First-principles data

SevenNet-0 (machine-learned potential) predicts that CsAgCdTe2 [I-4m2] (remark: without LO-TO splitting) has a highest phonon wavenumber at q = 0 (without LO–TO splitting) of 109 1/cm.
PET-OMat-S (machine-learned potential) predicts that Ru3WGe4 [R3] (remark: without LO-TO splitting) has a highest phonon wavenumber at q = 0 (without LO–TO splitting) of 292 1/cm.
DFT-PBEsol predicts that Pd4Au2Ag3 [C2/m] (remark: without LO-TO splitting) has a highest phonon wavenumber at q = 0 (without LO–TO splitting) of 193 1/cm.
r²SCAN+D3(BJ) gives C16H22O8 [P-1] (3 GPa) (remark: without LO-TO splitting) a highest phonon wavenumber at q = 0 (without LO–TO splitting) of 3186 1/cm.